| Crystal | Space group | System | Functional | Result |
|---|---|---|---|---|
| barium nickel oxide (Ba3Ni2O6) | I4/mmm, No. 139 | (001) slab | RPBE | ΔE_O (RPBE) 2.484 eV; RPBE-calculated adsorption energy E_ads for OOH 3.59 eV; DFT-RPBE adsorption energy of atomic oxygen minus that of OOH -1.11 eV |
| AuRu11O48 | P1 | - | r2SCAN+rVV10 | theoretical density 3.87 g/cc; signed distance to the hull of all other phases (positive above) 190 meV atom⁻¹; E_coh per atom 4.10 eV/atom |
| Ca14HgCdO16 | P4/mmm | - | an optimally tuned hybrid (PBE-based) | tuned short-range exact-exchange admixture 29.0 %; quadratic spread of the Wannier function used to tune the functional 1.13 Å² |
| Hg2CdS3 | Cc | - | evGW0 | theoretical band gap 0.9 eV |
| lanthanum aluminum oxide (La4Al6O15) | C2/c, No. 15 | - | DFT-HSE06 | theoretical minimum vertical gap between the valence and conduction bands 6.14 eV; theoretical energy gap including spin-orbit interaction 6.11 eV; theoretical density 4.69 g/cc; signed distance to the hull of all other phases (positive above) 93 meV atom⁻¹ |
| mercury zinc selenide (HgZnSe2) | I-42d, No. 122 | (110) slab | DFT-r2SCAN | surface energy 0.3 J/m^2 |
| Ca3Ni2Al9 intermetallic | Immm, No. 71 | (011) slab, ISPIN = 1 | r2SCAN+rVV10 | surface energy 1.3 J/m^2 |
| CdC4N2H4Cl2 | C2/m, No. 12 | O at the N position | the study of a defect in HSE06 (in r2SCAN+rVV10's lattice) | HSE06 ionization energy of the deepest defect level, measured from the nearer band edge 1.51 eV; HSE06 donor transition level of the dopant below the conduction-band minimum 2.40 eV |